Calculated properties

Q: What does rev-vdW-DF2 give for the step in which adsorbed IrF2 and adsorbed H react to give adsorbed IrF and adsorbed HF on Ir(100)?
A: The stretched Ir-F bond length in the TS geometry (bond breaking) is 2.10 Å, the F···H distance in the TS geometry (bond making) is 1.44 Å, the rigid-slab imaginary frequency at the first-order saddle point, given as a positive number is 526 1/cm, the net adsorbate charge at the transition state from Bader analysis is -0.17 e and the ΔZPE‡ (forward) is -0.04 eV.